hexagonal Mg2Zn (P6_222); r2SCAN meta-GGA; number of 3d electrons per zinc atom in filled states 10; zinc 3d band centre (filled states only, Fermi level at zero) -7.75 eV
orthorhombic TlPbGaS3 (Cmcm); r²SCAN+rVV10; conduction-band density-of-states effective mass 0.68 m₀; 300 K effective density of conduction-band states NC 1.4e+19 per cm³; CB1–CB2 separation 0.22 eV; hole effective mass 0.54 m₀; hole density-of-states effective mass 1.3 m₀; 300 K effective density of valence-band states NV 3.6e+19 per cm³